Compound  Symmetry  Method  Remark  Result
Sc2Ta5VRu8  I4/mmm  HSE06  doubtful: it includes the strain energy of another functional's geometry  energy of mixing from ScV3Ru4 and ScTa3Ru4 in the P4/mmm structure -79.97 meV/atom
Fe-Co compound Fe₅Co₃  I4/mmm, #139  r2SCAN  -  energy of formation -0.19 eV/atom